At the DFT-r2SCAN level, the (001) calcium azide surface (Fddd) (outermost layer a half layer of N, subsurface Ca, from the bulk band edges) shows an EA of 3.73 eV.
At the r2SCAN with HSE06 band edges level, Co on Zn's site in ZnTa2O6 (P42/mnm) (in the growth that favours it most) (remark: further charges may be stable) shows a defect formation energy E^f for a mid-gap Fermi level of -0.08 eV.
According to DFT-r2SCAN, the (001) Ag6GeO8S surface (I41/amd) (outermost layer 2 O, subsurface 2 O and Ag and, on the other side, outermost layer 4 Ag, subsurface 2 O) has a mean surface energy γ of 0.87 J/m2 and a mean surface stress (f_xx + f_yy)/2 (tension positive) of 0.1 N/m.
At the r2SCAN with HSE06 band edges level, a C dopant on an O site (C_O) in two-layer pseudowollastonite (calcium metasilicate) (C2/c) (at (0.11, 0.31, 0.75), Wyckoff 8f) (remark: further charges may be stable) shows a number of singly occupied orbitals in the -2 charge state of 0.00.
According to DFT-r2SCAN, the (001) Ni2BaSi2 surface (Cmcm) (outermost layer a half layer of Ba, subsurface Si) has a Ba surface-atom displacement along the outward normal, referenced to the slab center of -0.34 Å.
According to DFT-HSE06, a random alloy of Zr0.75Hf0.25O2 (P21/c) has a computed E_g of 5.27 eV.
At the r2SCAN+rVV10 with HSE06 band edges level, P on Si's site in Hg2GeSiAs4 (I-4) (in the growth that favours it most) shows a formation energy at the VBM for charge state +1 of 0.48 eV and a formation energy at the VBM for charge state 0 of 0.57 eV.
At the DFT-r2SCAN level, the (101) surface of Nb4CrSi3 (I4/mcm) (ending in Nb over Si) shows a half the trace of the surface stress tensor (tensile positive) of 0.8 N/m.
At the r2SCAN+rVV10 level, a random substitutional alloy of Pb0.25Sn0.75O (P4/nmm) shows an E_mix of -11.6 meV/atom, an Ω (regular solution model) of -0.123 eV per shared site, a crystal density of 7.27 g/cc and a volume in excess of the Vegard's law prediction of 0.7 %.
According to DFT-r2SCAN, the (10-11) PdLi2 surface (P6/mmm) (outermost layer Li, subsurface Pd) has a half the trace of the surface stress tensor (tensile positive) of 1.0 N/m.
At the DFT-HSE06 level, the Se vacancy (V_Se) in Hf2Y2O5Se2 (I4/mmm) (remark: further charges may be stable) shows a charge-state transition level (+1/+2) referenced to the VBM of 1.59 eV, a charge-state transition level (+1/+2) under the CBM of 1.51 eV, a charge-state transition level (0/+1) referenced to the VBM of 2.19 eV and a charge-state transition level (0/+1) under the CBM of 0.90 eV.
At the r2SCAN with HSE06 band edges level, a N dopant on an O site (N_O) in double perovskite ScBa2SbO6 shows a charge-state transition level (0/+1) referenced to the VBM of 1.32 eV, a charge-state transition level (0/+1) under the CBM of 4.02 eV, a charge-state transition level (−1/0) referenced to the VBM of 2.19 eV and a charge-state transition level (−1/0) under the CBM of 3.16 eV.
According to DFT-r2SCAN, the (001) Co2La3B2N3 surface (I4/mmm) (outermost layer LaN, subsurface N) has an electron work function of 1.89 eV.
At the DFT-HSE06 level, the Ga–In complex (Ga_Si–In_Si) in silicon shows a net spin moment at charge 0 of 0 μ_B, a net spin moment at charge -1 of 1 μ_B and a net spin moment at charge -2 of 0 μ_B.
At the r2SCAN+rVV10 level, a random substitutional alloy of Hg0.733V0.267Se (F-43m) shows a mean abs. μ_spin in V spheres of 2.26 μ_B.
In experiments on Sn3In4O12 (rhombohedral, fluorite-related, R-3), the density is 7.3 g/cm³ (theoretical (X-ray) density). According to DFT-r2SCAN, Sn3In4O12 (P1) has a hull distance of 40 meV/atom, an E_coh per atom of 4.63 eV per atom, a crystal density of 7.24 g/cc and an E_form (SOC) of -1.814 eV per atom.